Calculated properties

r2SCAN run on ZnTa2O6 (space group P42/mnm) finished: r2SCAN electronic dielectric constant = 5.10
r2SCAN run on Ta2YO6 (space group Pmc21, #26) finished: density = 7.75 g cm⁻³, decomposition energy ΔEd (compound minus competing phases) = 84 meV per atom, cohesive energy Ec = 7.38 eV per atom, Fermi-level density of states = 0.26 per eV per atom
HSE06 run on BHS (space group R3m, #160) finished: calculated Eg = 4.77 eV
r2SCAN run on Pt5P5HS5Cl2 (space group Cc) finished: density = 6.07 g cm⁻³
PBEsol run on NbCoB4 (space group Cmmm) finished: density = 6.61 g cm⁻³, decomposition energy ΔEd (compound minus competing phases) = 104 meV per atom, Fermi-level density of states = 0.27 per eV per atom
r²SCAN+U run on MnO2 (space group Pbcn, #60) finished: elastic shear modulus = 145 GPa, Young's modulus = 359 GPa
PBEsol run on Al6Zn8Cu3Sc2 (space group R-3m, #166) finished: calculated Eg = 0.00 eV
Boltzmann equation in r²SCAN+U, with Ni's mass set to 24.3 run on NiMgO2 (space group P4/mmm, #123), temperature: 300, mass of: Ni, mass: 24.3 finished: mean phonon Γ/ω at 300 K (r2SCAN+U BTE, atomic mass of one species altered) = 0.56 %, interband tunnelling share of the lattice thermal conductivity at 300 K (Boltzmann equation, r²SCAN+U, modified mass for one element) = 0.43 %, proportion of heat-carrying phonon scattering caused by 4-phonon interactions at 300 K (Peierls-Boltzmann equation, r2SCAN with a Hubbard U correction, one element assigned a different mass) = 9.9 %, mean free path Λ50 at which the normalised cumulative κ_lat reaches 0.5 (r²SCAN+U BTE, one element's mass modified, T = 300 K) = 63.8 nm